Simulation summary

Within r²SCANh, LiMg7Hg7TcSe8S8 [Pm] is found to have a computed band gap of 0.82 eV. triclinic MnW₄(NO)(N₃)₂₃ [P1] was studied in HSE, where its computed band gap equals 1.16 eV.